DFT results

According to DFT-LDA, the (100) face of Ga₂Al₃PAs₄ (Imm2, No. 44) (8.0-Å-thick slab) has an ionization energy of 5.33 eV.
At the EAM (force field) level, TaW₂Mo (F4̄3m, No. 216) (remark: without LO-TO splitting) shows a top zone-centre optical mode of 225 cm-1.